## trigonal NpAm2O6 (No. 164)
r²SCAN+U results
magnetization: 1.28 T
P(E_F): 100 %

## monoclinic Cs4Sb2Se5 (No. 8)
r²SCAN+rVV10 results
average QTAIM atomic volume of Cs: 39.5 Å^3
average QTAIM atomic volume of Sb: 35.7 Å^3
average QTAIM atomic volume of Se: 43.1 Å^3

## orthorhombic LaYAlSi (No. 38)
r2SCAN results
mean net atomic charge of La from Bader analysis: 1.15 e
mean net atomic charge of Y from Bader analysis: 1.53 e
mean net atomic charge of Al from Bader analysis: -0.31 e
mean net atomic charge of Si from Bader analysis: -2.36 e

## rhombohedral Tl4Dy3ScS8 (No. 166)
r²SCAN+rVV10 results
heat of formation: -1.7 eV/atom

## SrNb2O4 (Pbcm)
r2SCAN results
bulk-to-shear modulus ratio: 2.00
compressional wave velocity: 6.69 km s⁻¹
S-wave velocity V_S: 3.67 km s⁻¹
average speed of sound: 4.09 km s⁻¹
T_D: 513 K
lower limit of lattice thermal conductivity: 1.4 W m⁻¹ K⁻¹

## tetragonal NiCr2PaO8 (No. 119)
r²SCAN+U shifted to the HSE06 gap results
n(E ⊥ c) at 589 nm: 2.42
index of refraction for c-polarized light (589 nm): 2.69

## monoclinic La5Y2In4 (No. 10)
r2SCAN results
5s orbital population per In atom (occupied states): 1.2
mean energy of the filled indium 5s states measured from the Fermi level: -5.50 eV
5p orbital population per In atom (occupied states): 2.2
mean energy of the filled indium 5p states measured from the Fermi level: -1.60 eV

## orthorhombic La5Al2Sn2 (No. 64), 119Sn Mössbauer spectrum
r2SCAN results
δ_IS (Sn, rel. to CaSnO3 or SnO2): 1.97 mm/s
Sn quadrupole splitting: -0.85 mm/s
EFG V_zz (Sn): 10.2 ×10²¹ V/m²
tin electric field gradient (EFG) asymmetry parameter: 0.18

## monoclinic SrBiGaO5 (No. 15)
r2SCAN results
valence-band separation E_v1 − E_v2: 0.10 eV

## Rh4SiP (R-3m)
r2SCAN results
width of the energy range where the principal components of Re ε differ in sign: 0.00 eV
average interband contribution to Im(ε) in the 800–2500 nm range: 20

## tetragonal Mg3Zr12Zn (No. 123)
r2SCAN results
heat of formation: 0.0 eV/atom

## Sc3Mg2Zr (P4/mmm)
r2SCAN results
lightness (L*): 78
a*: 4
b* coordinate in CIELAB colour space: 1
CIE 1976 a,b chroma: 4

## rhombohedral Cs3Er3US8 (No. 166)
r²SCAN+rVV10 results
shortest Er–S distance: 2.72 angstrom
shortest U–S distance: 2.72 angstrom
shortest Cs–S distance: 3.47 angstrom

## Rb4Y3PuTe8 (R-3m)
r²SCAN+rVV10 results
electron density-of-states effective mass: 8.9 mₑ
N_C (300 K): 6.7e+20 cm^-3
energy difference from the first conduction band to the next with the same spin: 0.01 eV
m_h*: 0.96 mₑ
valence band DOS mass: 1.3 mₑ
effective valence band density of states (300 K): 3.5e+19 cm^-3

## orthorhombic Hf2ZrIn3 (No. 65)
r2SCAN results
DOS at the Fermi level: 0.56 per eV per atom

## monoclinic BaWS4 (No. 14)
r²SCAN+rVV10 results
elastic shear modulus: 11.3 GPa
modulus of elasticity: 30.1 GPa
Poisson's ratio σ: 0.33
mass density: 4.43 g cm⁻³
bulk modulus of elasticity: 28.1 GPa
A_U: 2.4

## triclinic BaCr2(P2O7)2 (No. 2)
r²SCAN+U results
elastic modulus c11: 180 GPa
elastic modulus c12: 37.7 GPa
elastic modulus c13: 6.3 GPa
elastic modulus c22: 184 GPa
elastic modulus c23: 7.6 GPa
elastic modulus c33: 122 GPa

## monoclinic LaAg3In2 (No. 12)
r2SCAN results
N_5d(E_F) of La in states/(eV·La atom): 0.78
N_4f(E_F) of La in states/(eV·La atom): 0.073
N_4d(E_F) of Ag in states/(eV·Ag atom): 0.042
N_5s(E_F) of In in states/(eV·In atom): 0.049
N_5p(E_F) of In in states/(eV·In atom): 0.38

## Cs2NpSe3 (C2/m)
HSE06 results
computed E_g: 2.0 eV

## orthorhombic Mg3Pt2Ga3 (No. 63)
r2SCAN results
N_5d(E_F) of Pt in states/(eV·Pt atom): 0.20
N_4s(E_F) of Ga in states/(eV·Ga atom): 0.069
N_4p(E_F) of Ga in states/(eV·Ga atom): 0.54

## Rb4PtO4 (C2/m)
r2SCAN results
net magnetization: 0.0 μB/atom

## orthorhombic BaSr2Ga2Si2 (No. 71)
r2SCAN results
5p orbital population per Ba atom (occupied states): 6.0
mean energy of the filled barium 5p states measured from the Fermi level: -13.47 eV
4s orbital population per Ga atom (occupied states): 1.2
mean energy of the filled gallium 4s states measured from the Fermi level: -6.64 eV
4p orbital population per Ga atom (occupied states): 2.6
mean energy of the filled gallium 4p states measured from the Fermi level: -2.63 eV

## tetragonal Cu2MoS4 (No. 111)
r²SCAN+rVV10 results
heat of formation: -0.5 eV/atom

## orthorhombic La6MgFe2 (No. 71)
r2SCAN results
5d orbital population per La atom (occupied states): 2.4
mean energy of the filled lanthanum 5d states measured from the Fermi level: -1.21 eV
4f orbital population per La atom (occupied states): 0.1
mean energy of the filled lanthanum 4f states measured from the Fermi level: -0.87 eV
3d orbital population per Fe atom (occupied states): 6.7
mean energy of the filled iron 3d states measured from the Fermi level: -2.38 eV

## cubic CaAg2Sn (No. 225)
r2SCAN results
remark: metallic, and in good metals electrons carry most of the heat
bulk-to-shear modulus ratio: 3.32
compressional wave velocity: 3.53 km s⁻¹
S-wave velocity V_S: 1.64 km s⁻¹
average speed of sound: 1.84 km s⁻¹
T_D: 197 K
lower limit of lattice thermal conductivity: 0.49 W m⁻¹ K⁻¹

## C6H10O2S (Pnma)
r²SCAN+rVV10 results
valence-band separation E_v1 − E_v2: 0.00 eV

## trigonal Ca4Ta2O9 (No. 165)
r2SCAN results
∂E_g/∂p: 12.9 meV/GPa
computed volumetric deformation potential of the energy gap: -1.63 eV
computed dE_g^dir/d ln V: -1.63 eV
bulk modulus of elasticity: 127 GPa

## tetragonal NaSmTiO4 (No. 129)
r2SCAN results
unsigned quadrupole coupling constant (QCC) of Ti: 13.9 MHz
position of the highest-frequency peak in the titanium NQR spectrum: 2.98 MHz

## rhombohedral Sr3ScIrO6 (No. 167)
r2SCAN results
bulk-to-shear modulus ratio: 1.86
compressional wave velocity: 5.72 km s⁻¹
S-wave velocity V_S: 3.20 km s⁻¹
average speed of sound: 3.56 km s⁻¹
T_D: 444 K
lower limit of lattice thermal conductivity: 1.2 W m⁻¹ K⁻¹

## orthorhombic LaEu2Pt3Pb3 (No. 38)
r2SCAN results
5d orbital population per La atom (occupied states): 2.1
mean energy of the filled lanthanum 5d states measured from the Fermi level: -2.67 eV
4f orbital population per La atom (occupied states): 0.2
mean energy of the filled lanthanum 4f states measured from the Fermi level: -1.99 eV
5d orbital population per Eu atom (occupied states): 1.7
mean energy of the filled europium 5d states measured from the Fermi level: -3.02 eV

## monoclinic BePuO4(OH) (No. 15)
r2SCAN results
E_hull: 159 meV atom⁻¹
E_coh per atom: 5.08 eV/atom
mass density: 5.78 g cm⁻³
E_form (SOC): -2.203 eV/atom

## rhombohedral Na2Ti(OH)6 (No. 148)
r²SCAN+rVV10 results
shortest O–H distance: 0.97 angstrom
shortest Ti–O distance: 1.97 angstrom
shortest Na–O distance: 2.35 angstrom